{"compound": "BN", "space_group": "F-43m", "system": "beryllium–vacancy complex (Be_B–V_N)", "method": "HSE06", "transition level above valence band (+2/+1) [eV]": 1.03, "transition level below conduction band (+2/+1) [eV]": 4.77, "transition level above valence band (+1/0) [eV]": 1.19, "transition level below conduction band (+1/0) [eV]": 4.61, "transition level above valence band (0/-1) [eV]": 5.19, "transition level below conduction band (0/-1) [eV]": 0.60}
{"compound": "La3Cu3Bi4", "space_group": "I-43d", "system": "magnesium at the copper position", "method": "HSE06", "transition level above valence band (+1/0) [eV]": 0.54, "transition level below conduction band (+1/0) [eV]": 0.00}
{"compound": "Ag2AlBS4", "space_group": "I-4", "system": "boron monovacancy", "method": "HSE06", "transition level above valence band (+1/-2) [eV]": 1.22, "transition level below conduction band (+1/-2) [eV]": 2.00, "transition level above valence band (-2/-3) [eV]": 1.54, "transition level below conduction band (-2/-3) [eV]": 1.69}
{"compound": "LiNbCl6", "space_group": "R-3", "system": "interstitial lithium", "method": "r2SCAN+rVV10 with HSE06 band edges", "remark": "further charges may be stable; The perfect crystal gains by a distortion that a defect or a carrier set off in another calculation, so it is probably unstable at 0 K, and these numbers are for the undistorted form", "transition level above valence band (+1/0) [eV]": 2.42, "transition level below conduction band (+1/0) [eV]": 0.71}